| Formula | Symmetry | Case | Method | Calculated VBM–CBM gap [eV] |
|---|---|---|---|---|
| K2CP2 | C2/m | - | GGA-PBEsol | 1.6 |
| orthorhombic InCr$_2$NbB$_4$ | Pmmm | - | r²SCAN+rVV10 | 0.0 |
| C7H9NO6S | P-1 | at 1 GPa | HSE06+D3(BJ) | 4.1 |
| YFeGa | P4/nmm | +1% biaxial strain in the (110) plane | r²SCAN | 0.0 |